When TlScO₂ [Ima2] is calculated with MACE-MPA-0 (machine-learned potential), the formation energy per atom is -2.4 eV atom⁻¹.
When Ta₄TiNbFe₂ [P4/mmm] is calculated with r²SCAN, the volume is 16 A^3/atom.
When InGaAlP₃ [I4mm] is calculated with vdW-DF-cx, the electronic density of states near the Fermi level (within about 0.2 eV) is 0.303 states/eV per atom.
We ran HSE06+D3 on C₆H₄N₂O [P2₁/c] (under an applied pressure of 2 GPa) and found that its d_max from O to its first coordination shell is 1.285 Å and its ΔV/V0 is -9.876 %.
We ran HSE on Lu9ZnGa2 [Cmmm] and found that its formation energy per atom is -0.3 eV atom⁻¹.
When V₅RhIn₂ [P4̄m2] is calculated with GGA-PBEsol, the electronic density of states near the Fermi level (within about 0.2 eV) is 0.766 states/eV per atom.
When Co₇Al [Fm3̄m] is calculated with r²SCAN, the electronic density of states near the Fermi level (within about 0.2 eV) is 0.646 states/eV per atom, the spin polarization near EF is -56.39 % and the maximum local spin moment is 1.895 μB.
When In2ZrSnF10 [C2/m] is calculated with r²SCAN (remark: doubtful), the directional harmonic mean hole mass ⟨1/mh*⟩⁻¹ is 1.409 m₀.